Simulation summary

When TiFeCuIn intermetallic in #216 is calculated with DFT (PBEsol) (remark: not the ground state), the elastic constant C12 is 124.1 GPa, the elastic constant C44 is 79.18 GPa, the maximum site-projected spin moment is 1.528 Bohr magnetons, the Voigt-Reuss-Hill Poisson ratio ν_VRH is 0.345, the longitudinal sound velocity v_l (polycrystalline) is 4.974 km/s and the isotropic aggregate V_S is 2.417 km/s.

When the potassium gallium germanide KGaGe in #194 is calculated with BEEF-vdW, the elastic constant C12 is 19.89 GPa, the elastic constant C13 is 4.93 GPa, the elastic constant C33 is 34.54 GPa, the elastic constant C44 is 10.54 GPa, the Voigt-Reuss-Hill Poisson ratio ν_VRH is 0.207 and the longitudinal sound velocity v_l (polycrystalline) is 3.829 km/s.